Calculated properties

RPBE//rev-vdW-DF2 gives the surface reaction Al(CH$_3$CH(CH$_2$)CH$_3$)F$_2$(ads) → AlF$_2$(ads) + CH$_3$CH(CH$_2$)CH$_3$(ads) on RhAl(110), Al/Rh-terminated (remark: this method puts whole depositions too far uphill) a ΔE of reaction with adsorbates at infinite separation of 0.22 eV.